Calculated properties

## TaNbAsP (space group Imm2)
PET-MAD-S 1.6 (machine-learned potential) results
remark: without LO-TO splitting
highest phonon wavenumber at q = 0 (without LO–TO splitting): 357 cm-1

## GaTeCl (space group Pnnm), sheet, 1 layer
PET-MAD-S 1.6+D3(BJ) (machine-learned potential) results
formation energy per atom: -0.8 eV/atom

## NaBiF2Br2 (space group P4mm), neutral Br-on-Na antisite, under +2% of biaxial strain in the (001) plane, 24-atom cell
PBE results
total magnetic moment per cell: 2 μB
largest local magnetic moment (spin contribution): 0.707 μB

## trigonal Mo1 S1 Se3 W1 (space group P3m1, no. 156), point defect V_W[0], 24-atom cell
PBE+D3(BJ) results
average nearest-neighbor outward relaxation at the defect site: -0.015 Å
maximum displacement of a host atom from its unrelaxed position: 0.117 Å

## (110) As1 Ga1 surface, 8.0 Å film
r2SCAN results
E_surf: 0.7 J m⁻²
measured: surface energy 0.76 J/m² ((110) face, fracture surface energy)

## trigonal Al1 As1 In1 P1 (space group P3m1, no. 156)
HSE06@PBE results
calculated smallest direct gap: 1.437 eV

## (110) cubic Cs₃AlF₆ surface, 13.0 Å film
r2SCAN results
calculated band gap Eg: 5.9 eV

## (001) orthorhombic C3 Hf2 Ti1 surface (space group Immm, no. 71), 9.6 Å film
PBEsol results
average DOS within approximately ±0.2 eV of the Fermi level: 0.258 states/eV per atom

## (001) Pt2Mo-type MoNi₂ surface, 11.4 Å film
PBEsol results
E_surf: 2.9 J m⁻²

## (001) orthorhombic Pt1 W1 surface (space group Pmma, no. 51), 10.0 Å film
rev-vdW-DF2 results
average DOS within approximately ±0.2 eV of the Fermi level: 0.819 states/eV per atom

## ZrTiSi2 (space group Pmn21)
r2SCAN results
volume: 16 A^3/atom

## (001) alpha-cristobalite SiO₂ surface (space group P4₁2₁2, no. 92), 8.9 Å film
PBE results
CBM depth below vacuum: 4.6 eV
measured: SiO2 (phase not stated): electron affinity 0.9 eV

## orthorhombic Ru1 S2 (space group Pnnm, no. 58), point defect Mn_Ru, 1 in 8
r2SCAN results
total magnetic moment per cell: 1 μB
largest local magnetic moment (spin contribution): 1.220 μB

## (111) Pt surface, 11.5 Å film
EAM (force field) results
E_surf: 1.4 J m⁻²
measured: Pt (Fm-3m): mean surface energy 2.28 J/m² (solid at melting point)

## (110) B2 TiCo surface, 6.3 Å film
PBE results
net magnetization: 0.0 μB per atom

## (0001) beta-Si₃N₄ surface (space group P6₃/m, no. 176), 5.8 Å film
HSE06@PBE results
VBM depth below vacuum: 7.1 eV

## hexagonal Hf3 Mo1 N6 Ti2 (space group P6̄2m, no. 189)
LDA results
ρ_calc: 11.11 g/cm^3
average distance from each atom to its closest neighbor: 2.148 Å
unit cell dimension a: 5.143 Å
c: 5.293 Å
mean interatomic distance between titanium and its 6 nearest neighbouring atoms: 2.132 Å
mean interatomic distance between molybdenum and its 6 nearest neighbouring atoms: 2.142 Å

## tetragonal O6 Sn1 Sr2 Ti1 (space group P4/mmm, no. 123)
MACE-MPA-0 (machine-learned potential) results
C44: 87.13 GPa

## (101̄0) hexagonal Mo1 N1 surface (space group P6₃/mmc, no. 194), 9.8 Å film
r2SCAN results
remark: doubtful: it includes the strain energy of another functional's geometry
E_surf: 2.1 J m⁻²

## erlichmanite (OsS₂), (001) face, 11.3 Å film
PW91 results
CBM depth below vacuum: 4.6 eV

## tetragonal O8 Si1 Sn1 Zn4 (space group I4̄, no. 82), point defect In_Zn, 1 in 8
MACE-MPA-0+D3(BJ) (machine-learned potential) results
energy of substitution: 0.2 eV

## romarchite (SnO), atomically thin sheet, 1 layer
r²SCAN+rVV10 results
VBM depth below vacuum: 5.9 eV
measured: SnO (P4/nmm): ionisation energy 4.65 eV (film, p-type, measured in air, photoelectron spectroscopy in air)

## hexagonal Nb1 S2 Se2 W1 (space group P6̄m2, no. 187), point defect N_Se, 25% N
PBE results
average DOS within approximately ±0.4 eV of the Fermi level: 0.254 states/eV per atom

## Nb6AlAs (space group Pm-3)
rev-vdW-DF2 results
remark: doubtful
average DOS within approximately ±0.4 eV of the Fermi level: 0.973 states/eV per atom